Relaxed structures from a DFT study of the etch step (*Ge)GeF3 + F(g) → *Ge• + GeF4(g) (F• breaking the last Ge-Ge back bond; once the site has reacted with 2 HF) on Ge(100)-(2×1), with one H on each dimer atom

They can include metastable forms and reference structures, such as a clean host or a free molecule. Learned potentials proposed many of the starting structures, and made any amorphous part.

A slab (F3Ge56H25), relaxed in r2SCAN+rVV10 with the first 32 atoms held:
84
Lattice="11.3135 0 0 0 11.3135 0 0 0 25" pbc="T T F"
H 3.677 0.849 6.007
H 9.331 0.846 6
H 4.808 1.98 6.007
H 10.467 1.982 6
H 0.846 3.674 6
H 6.505 3.677 6.007
H 1.982 4.811 6
H 7.637 4.808 6.007
H 3.674 6.503 6
H 9.334 6.505 6.007
H 4.811 7.639 6
H 10.465 7.637 6.007
H 0.849 9.334 6.007
H 6.503 9.331 6
H 1.98 10.465 6.007
H 7.639 10.467 6
Ge 2.828 0 6.937
Ge 8.485 0 6.937
Ge 0 2.828 6.937
Ge 5.657 2.828 6.937
Ge 2.828 5.657 6.937
Ge 8.485 5.657 6.937
Ge 0 8.485 6.937
Ge 5.657 8.485 6.937
Ge 1.414 1.414 8.352
Ge 7.071 1.414 8.352
Ge 4.243 4.243 8.352
Ge 9.899 4.243 8.352
Ge 1.414 7.071 8.352
Ge 7.071 7.071 8.352
Ge 4.243 9.899 8.352
Ge 9.899 9.899 8.352
Ge 0.012 5.64 9.736
Ge 5.67 0.003 9.776
Ge 11.29 0.022 9.757
Ge 2.828 2.844 9.762
Ge 8.509 2.796 9.759
Ge 5.629 5.681 9.758
Ge 2.851 8.459 9.755
Ge 8.464 8.497 9.758
Ge 7.091 4.264 11.074
Ge 9.915 7.066 11.086
Ge 1.424 9.903 11.074
Ge 4.277 1.469 11.16
Ge 1.389 4.229 11.196
Ge 7.05 9.882 11.232
Ge 9.891 1.401 11.259
Ge 4.236 7.064 11.258
Ge 8.521 5.628 12.446
Ge 0.005 8.492 12.441
Ge 2.844 11.304 12.443
Ge 5.752 2.901 12.55
Ge 0.016 2.827 12.683
Ge 2.738 5.668 12.657
Ge 5.647 8.483 12.715
Ge 8.458 11.278 12.691
Ge 7.226 7.032 13.932
Ge 1.45 1.278 13.969
Ge 7.028 1.456 14.048
Ge 4.126 4.102 13.965
Ge 9.863 4.3 13.998
Ge 1.314 7.165 14.016
Ge 9.958 9.798 13.991
Ge 4.147 9.965 14.016
H 6.517 5.942 14.762
Ge 0.493 10.757 15.246
Ge 5.116 0.512 15.268
Ge 3.282 2.205 15.258
Ge 10.795 6.172 15.279
Ge 9.034 7.939 15.273
Ge 2.28 9.02 15.285
Ge 8.457 2.888 15.398
F 4.72 7.27 15.8
Ge 4.515 5.539 15.898
H 9.373 2.007 16.259
H 7.599 3.746 16.329
H 5.468 0.154 16.719
H 2.931 2.644 16.685
F 2.95 5.532 16.666
H 11.179 5.798 16.715
H 8.613 8.328 16.696
H 2.607 8.678 16.739
H 0.11 11.18 16.673
F 5.571 5.103 17.193

A slab (F3Ge56H25), relaxed in r2SCAN+rVV10 with the first 32 atoms held:
84
Lattice="11.3135 0 0 0 11.3135 0 0 0 25" pbc="T T F"
H 3.677 0.849 6.007
H 9.331 0.846 6
H 4.808 1.98 6.007
H 10.467 1.982 6
H 0.846 3.674 6
H 6.505 3.677 6.007
H 1.982 4.811 6
H 7.637 4.808 6.007
H 3.674 6.503 6
H 9.334 6.505 6.007
H 4.811 7.639 6
H 10.465 7.637 6.007
H 0.849 9.334 6.007
H 6.503 9.331 6
H 1.98 10.465 6.007
H 7.639 10.467 6
Ge 2.828 0 6.937
Ge 8.485 0 6.937
Ge 0 2.828 6.937
Ge 5.657 2.828 6.937
Ge 2.828 5.657 6.937
Ge 8.485 5.657 6.937
Ge 0 8.485 6.937
Ge 5.657 8.485 6.937
Ge 1.414 1.414 8.352
Ge 7.071 1.414 8.352
Ge 4.243 4.243 8.352
Ge 9.899 4.243 8.352
Ge 1.414 7.071 8.352
Ge 7.071 7.071 8.352
Ge 4.243 9.899 8.352
Ge 9.899 9.899 8.352
Ge 0.013 5.64 9.736
Ge 5.67 0.003 9.775
Ge 11.29 0.022 9.757
Ge 2.828 2.844 9.762
Ge 8.509 2.796 9.759
Ge 5.629 5.681 9.758
Ge 2.851 8.459 9.756
Ge 8.465 8.496 9.758
Ge 7.091 4.264 11.075
Ge 9.915 7.065 11.086
Ge 1.423 9.903 11.075
Ge 4.277 1.468 11.16
Ge 1.39 4.23 11.196
Ge 7.05 9.882 11.231
Ge 9.891 1.401 11.259
Ge 4.236 7.064 11.259
Ge 8.52 5.628 12.447
Ge 0.005 8.492 12.442
Ge 2.843 11.305 12.443
Ge 5.75 2.901 12.551
Ge 0.016 2.828 12.682
Ge 2.738 5.668 12.659
Ge 5.647 8.485 12.714
Ge 8.458 11.278 12.691
Ge 7.225 7.033 13.931
Ge 1.448 1.278 13.969
Ge 7.027 1.455 14.047
Ge 4.126 4.1 13.968
Ge 9.862 4.3 13.999
Ge 1.314 7.165 14.018
Ge 9.957 9.798 13.991
Ge 4.146 9.965 14.015
H 6.515 5.943 14.761
Ge 0.492 10.758 15.247
Ge 5.115 0.511 15.266
Ge 3.281 2.203 15.259
Ge 10.793 6.172 15.28
Ge 9.033 7.939 15.273
Ge 2.279 9.021 15.285
Ge 8.466 2.878 15.398
F 4.704 7.272 15.775
Ge 4.53 5.538 15.897
H 9.393 1.986 16.235
H 7.62 3.725 16.35
H 5.47 0.152 16.717
H 2.929 2.639 16.686
F 2.983 5.514 16.698
H 11.178 5.796 16.715
H 8.611 8.328 16.695
H 2.605 8.68 16.74
H 0.108 11.182 16.673
F 5.617 5.133 17.177

A slab (F4Ge56H25), relaxed in r2SCAN+rVV10 with the first 32 atoms held:
85
Lattice="11.3135 0 0 0 11.3135 0 0 0 25" pbc="T T F"
H 3.677 0.849 6.007
H 9.331 0.846 6
H 4.808 1.98 6.007
H 10.467 1.982 6
H 0.846 3.674 6
H 6.505 3.677 6.007
H 1.982 4.811 6
H 7.637 4.808 6.007
H 3.674 6.503 6
H 9.334 6.505 6.007
H 4.811 7.639 6
H 10.465 7.637 6.007
H 0.849 9.334 6.007
H 6.503 9.331 6
H 1.98 10.465 6.007
H 7.639 10.467 6
Ge 2.828 0 6.937
Ge 8.485 0 6.937
Ge 0 2.828 6.937
Ge 5.657 2.828 6.937
Ge 2.828 5.657 6.937
Ge 8.485 5.657 6.937
Ge 0 8.485 6.937
Ge 5.657 8.485 6.937
Ge 1.414 1.414 8.352
Ge 7.071 1.414 8.352
Ge 4.243 4.243 8.352
Ge 9.899 4.243 8.352
Ge 1.414 7.071 8.352
Ge 7.071 7.071 8.352
Ge 4.243 9.899 8.352
Ge 9.899 9.899 8.352
Ge 0.012 5.638 9.744
Ge 5.667 0.003 9.779
Ge 11.287 0.026 9.762
Ge 2.824 2.841 9.763
Ge 8.508 2.805 9.767
Ge 5.642 5.672 9.765
Ge 2.849 8.457 9.76
Ge 8.46 8.496 9.755
Ge 7.108 4.271 11.107
Ge 9.907 7.068 11.083
Ge 1.418 9.897 11.075
Ge 4.273 1.468 11.159
Ge 1.399 4.233 11.203
Ge 4.242 7.064 11.246
Ge 7.046 9.879 11.226
Ge 9.892 1.416 11.263
Ge 2.834 11.298 12.446
Ge 8.542 5.648 12.495
Ge 0.008 8.461 12.455
Ge 5.753 2.888 12.558
Ge 0.02 2.844 12.714
Ge 2.736 5.676 12.672
Ge 5.64 8.478 12.718
Ge 8.465 11.274 12.678
Ge 1.454 1.279 13.98
Ge 7.038 1.43 14.031
Ge 4.134 4.103 13.972
Ge 1.247 7.092 14.035
Ge 7.223 7.061 13.962
Ge 9.97 9.81 13.974
Ge 4.121 9.94 14.006
Ge 9.884 4.324 14.061
H 6.515 5.979 14.799
Ge 5.11 0.491 15.264
Ge 3.293 2.201 15.265
Ge 8.953 8.075 15.331
Ge 2.228 8.98 15.283
Ge 0.489 10.761 15.253
Ge 8.353 2.946 15.424
Ge 10.394 6.104 15.771
F 4.672 7.273 15.778
Ge 4.498 5.541 15.911
H 7.309 3.784 16.15
H 9.173 2.142 16.437
F 2.918 5.518 16.647
H 5.471 0.131 16.712
H 2.939 2.633 16.692
H 8.411 8.587 16.67
H 2.592 8.687 16.739
H 0.081 11.182 16.672
H 0.242 6.141 16.768
F 9.169 5.365 16.872
F 5.527 5.144 17.232

A slab (F4Ge56H25), relaxed in r2SCAN+rVV10 with the first 32 atoms held:
85
Lattice="11.3135 0 0 0 11.3135 0 0 0 25" pbc="T T F"
H 3.677 0.849 6.007
H 9.331 0.846 6
H 4.808 1.98 6.007
H 10.467 1.982 6
H 0.846 3.674 6
H 6.505 3.677 6.007
H 1.982 4.811 6
H 7.637 4.808 6.007
H 3.674 6.503 6
H 9.334 6.505 6.007
H 4.811 7.639 6
H 10.465 7.637 6.007
H 0.849 9.334 6.007
H 6.503 9.331 6
H 1.98 10.465 6.007
H 7.639 10.467 6
Ge 2.828 0 6.937
Ge 8.485 0 6.937
Ge 0 2.828 6.937
Ge 5.657 2.828 6.937
Ge 2.828 5.657 6.937
Ge 8.485 5.657 6.937
Ge 0 8.485 6.937
Ge 5.657 8.485 6.937
Ge 1.414 1.414 8.352
Ge 7.071 1.414 8.352
Ge 4.243 4.243 8.352
Ge 9.899 4.243 8.352
Ge 1.414 7.071 8.352
Ge 7.071 7.071 8.352
Ge 4.243 9.899 8.352
Ge 9.899 9.899 8.352
Ge 0.021 5.636 9.75
Ge 5.671 0.002 9.785
Ge 11.29 0.023 9.771
Ge 2.83 2.84 9.776
Ge 8.502 2.802 9.775
Ge 5.628 5.683 9.777
Ge 2.853 8.459 9.767
Ge 8.464 8.5 9.771
Ge 7.072 4.25 11.098
Ge 9.91 7.059 11.085
Ge 1.419 9.899 11.08
Ge 4.281 1.462 11.164
Ge 1.409 4.236 11.205
Ge 7.044 9.878 11.238
Ge 9.885 1.402 11.26
Ge 4.222 7.058 11.27
Ge 8.511 5.632 12.462
Ge 11.311 8.489 12.455
Ge 2.841 11.303 12.459
Ge 5.7 2.912 12.594
Ge 0.025 2.83 12.703
Ge 2.776 5.635 12.722
Ge 5.641 8.481 12.747
Ge 8.446 11.287 12.729
Ge 1.468 1.294 13.977
Ge 9.86 4.3 14.003
Ge 7.221 7.036 13.952
Ge 1.324 7.157 14.005
Ge 9.965 9.809 14.002
Ge 4.154 9.973 14.033
Ge 7.009 1.471 14.072
Ge 4.205 4.18 14.076
H 6.509 5.924 14.747
F 4.279 7.034 15.165
Ge 5.096 0.53 15.315
Ge 3.293 2.25 15.292
Ge 10.8 6.178 15.29
Ge 9.036 7.944 15.298
Ge 2.298 8.987 15.299
Ge 0.526 10.754 15.267
Ge 8.502 2.853 15.428
H 9.482 1.912 16.143
Ge 4.695 5.503 16.122
H 7.729 3.669 16.456
H 5.47 0.133 16.748
H 2.852 2.602 16.712
H 11.192 5.787 16.719
H 8.615 8.335 16.717
H 0.107 11.189 16.679
F 5.322 3.966 16.828
H 2.626 8.638 16.75
F 3.163 5.516 16.944
F 5.817 6.436 17.059

A slab (F3Ge56H25), relaxed in r2SCAN+rVV10 with the first 32 atoms held:
84
Lattice="11.3135 0 0 0 11.3135 0 0 0 27.5" pbc="T T F"
H 3.677 0.849 6.007
H 9.331 0.846 6
H 4.808 1.98 6.007
H 10.467 1.982 6
H 0.846 3.674 6
H 6.505 3.677 6.007
H 1.982 4.811 6
H 7.637 4.808 6.007
H 3.674 6.503 6
H 9.334 6.505 6.007
H 4.811 7.639 6
H 10.465 7.637 6.007
H 0.849 9.334 6.007
H 6.503 9.331 6
H 1.98 10.465 6.007
H 7.639 10.467 6
Ge 2.828 0 6.937
Ge 8.485 0 6.937
Ge 0 2.828 6.937
Ge 5.657 2.828 6.937
Ge 2.828 5.657 6.937
Ge 8.485 5.657 6.937
Ge 0 8.485 6.937
Ge 5.657 8.485 6.937
Ge 1.414 1.414 8.352
Ge 7.071 1.414 8.352
Ge 4.243 4.243 8.352
Ge 9.899 4.243 8.352
Ge 1.414 7.071 8.352
Ge 7.071 7.071 8.352
Ge 4.243 9.899 8.352
Ge 9.899 9.899 8.352
Ge 0.013 5.64 9.736
Ge 5.67 0.003 9.775
Ge 11.29 0.022 9.757
Ge 2.828 2.844 9.762
Ge 8.509 2.796 9.759
Ge 5.629 5.681 9.758
Ge 2.851 8.459 9.756
Ge 8.465 8.496 9.758
Ge 7.091 4.264 11.075
Ge 9.915 7.065 11.086
Ge 1.423 9.903 11.075
Ge 4.277 1.468 11.16
Ge 1.39 4.23 11.196
Ge 7.05 9.882 11.231
Ge 9.891 1.401 11.259
Ge 4.236 7.064 11.259
Ge 8.52 5.628 12.447
Ge 0.005 8.492 12.442
Ge 2.843 11.305 12.443
Ge 5.75 2.901 12.551
Ge 0.016 2.828 12.682
Ge 2.738 5.668 12.659
Ge 5.647 8.485 12.714
Ge 8.458 11.278 12.691
Ge 7.225 7.033 13.931
Ge 1.448 1.278 13.969
Ge 7.027 1.455 14.047
Ge 4.126 4.1 13.968
Ge 9.862 4.3 13.998
Ge 1.314 7.165 14.018
Ge 9.957 9.798 13.991
Ge 4.146 9.965 14.015
H 6.515 5.943 14.761
Ge 0.492 10.758 15.247
Ge 5.115 0.511 15.266
Ge 3.281 2.203 15.259
Ge 10.793 6.172 15.28
Ge 9.033 7.939 15.273
Ge 2.279 9.021 15.285
Ge 8.466 2.878 15.398
F 4.704 7.272 15.775
Ge 4.53 5.538 15.897
H 9.393 1.986 16.235
H 7.62 3.725 16.35
H 5.47 0.152 16.717
H 2.929 2.639 16.686
F 2.983 5.514 16.698
H 11.178 5.796 16.715
H 8.611 8.328 16.695
H 2.605 8.68 16.74
H 0.108 11.182 16.673
F 5.617 5.133 17.177

A slab (F4Ge56H25), relaxed in r2SCAN+rVV10 with the first 32 atoms held:
85
Lattice="11.3135 0 0 0 11.3135 0 0 0 27.5" pbc="T T F"
H 3.677 0.849 6.007
H 9.331 0.846 6
H 4.808 1.98 6.007
H 10.467 1.982 6
H 0.846 3.674 6
H 6.505 3.677 6.007
H 1.982 4.811 6
H 7.637 4.808 6.007
H 3.674 6.503 6
H 9.334 6.505 6.007
H 4.811 7.639 6
H 10.465 7.637 6.007
H 0.849 9.334 6.007
H 6.503 9.331 6
H 1.98 10.465 6.007
H 7.639 10.467 6
Ge 2.828 0 6.937
Ge 8.485 0 6.937
Ge 0 2.828 6.937
Ge 5.657 2.828 6.937
Ge 2.828 5.657 6.937
Ge 8.485 5.657 6.937
Ge 0 8.485 6.937
Ge 5.657 8.485 6.937
Ge 1.414 1.414 8.352
Ge 7.071 1.414 8.352
Ge 4.243 4.243 8.352
Ge 9.899 4.243 8.352
Ge 1.414 7.071 8.352
Ge 7.071 7.071 8.352
Ge 4.243 9.899 8.352
Ge 9.899 9.899 8.352
Ge 0.012 5.638 9.744
Ge 5.667 0.003 9.779
Ge 11.287 0.026 9.762
Ge 2.824 2.841 9.763
Ge 8.508 2.805 9.767
Ge 5.642 5.672 9.765
Ge 2.849 8.457 9.76
Ge 8.46 8.496 9.755
Ge 7.108 4.271 11.107
Ge 9.906 7.068 11.083
Ge 1.418 9.897 11.075
Ge 4.273 1.468 11.159
Ge 1.399 4.233 11.203
Ge 4.242 7.064 11.246
Ge 7.046 9.879 11.226
Ge 9.892 1.416 11.263
Ge 2.834 11.298 12.446
Ge 8.542 5.648 12.496
Ge 0.008 8.461 12.455
Ge 5.753 2.888 12.558
Ge 0.02 2.844 12.714
Ge 2.736 5.676 12.672
Ge 5.64 8.478 12.718
Ge 8.465 11.274 12.678
Ge 1.454 1.279 13.98
Ge 7.038 1.43 14.031
Ge 4.134 4.103 13.972
Ge 1.247 7.092 14.035
Ge 7.223 7.061 13.962
Ge 9.97 9.81 13.974
Ge 4.121 9.94 14.006
Ge 9.884 4.324 14.061
H 6.514 5.979 14.8
Ge 5.11 0.491 15.264
Ge 3.293 2.201 15.265
Ge 8.953 8.075 15.331
Ge 2.228 8.98 15.283
Ge 0.489 10.761 15.253
Ge 8.353 2.945 15.424
Ge 10.394 6.104 15.771
F 4.672 7.273 15.778
Ge 4.498 5.541 15.911
H 7.31 3.783 16.151
H 9.173 2.141 16.436
F 2.918 5.518 16.647
H 5.471 0.131 16.712
H 2.939 2.633 16.692
H 8.411 8.587 16.671
H 2.592 8.687 16.74
H 0.081 11.182 16.672
H 0.242 6.141 16.768
F 9.17 5.365 16.872
F 5.527 5.144 17.232
